| compound | symmetry | system | functional | result |
|---|---|---|---|---|
| Au₂PRbSe₄(010) surface | I222 | film thickness 16.0 Å | DFT (PBEsol) | surface energy 0.1 J/m2 |
| CoIr₂ | - | (110) surface slab, slab thickness ca. 9 Å, Miller indices {100} in the underlying cubic lattice, Ni substitution at the outermost Co positions | DFT (PBEsol) | density of states within about 0.2 eV of the Fermi level 1.230 states/eV per atom; spin polarisation near the Fermi level -5.19 %; largest spin moment on one atom 1.157 μB |